Simulation summary

1. amorphous Ga-Zn oxide (Ga:Zn = 2:1), Zn atom (bonded to 4 O; 4.00 Å from the defect) at interstitial H (charge +1; as a hydroxyl; nearest metals Zn at 2.4 Å, Ga at 2.4 Å, Ga at 2.5 Å, Zn at 2.6 Å and Ga at 2.7 Å): r²SCAN (remark: such values missed their lab check; a learned potential made the glass) quadrupole coupling C_Q of ⁶⁷Zn 17.3 MHz, field-gradient asymmetry η 0.67
2. ZrSiO4 in I41/amd, F on O's site next to N on O's site, charge 0: r²SCAN Bader charge of O (one atom 3.3 Å from the defect's centre) -1.48 e, Bader charge of Zr (one atom 3.3 Å from the defect's centre) 2.69 e, Bader charge of Zr (one atom 3.4 Å from the defect's centre) 2.74 e, Bader charge of O (mean over 2 atoms 3.8 Å from the defect's centre) -1.48 e, Bader charge of O (mean over 2 atoms 3.9 Å from the defect's centre) -1.49 e, Bader charge of O (one atom 4.1 Å from the defect's centre) -1.49 e